First-principles data

crystal  system  theory  remark  result
near-interface Si vacancy, HfO₂/SiO₂ on (001) Si₀.₅Ge₀.₅ strained to the Si lattice  7.4 Å into the Si0.5Ge0.5 from interface 1, the upper (001) face of Si0.5Ge0.5 against SiO2, at a site bonded to 4 Si  TASK  one site in one model; the defect moves or rebonds away from this site; its rebonding leaves an atom further out short of a bond; not converged with the cell's size; the same calculation in HSE06 missed its lab check  E(+1/-2) − EV, with EV of Si₀.₅Ge₀.₅ 0.17 eV
Ge vacancy near the heterointerface of Si₀.₅Ge₀.₅ coherently grown on Si(001)  2.1 Å into the Si0.5Ge0.5 from interface 1, at a site bonded to 4 Si  HISS  one site in one model; a nearby site is lower; a lower state of another sort isn't counted; not converged with the cell's size; the same calculation in HSE06 missed its lab check  E(-1/-2) − EV, with EV of Si₀.₅Ge₀.₅ 0.66 eV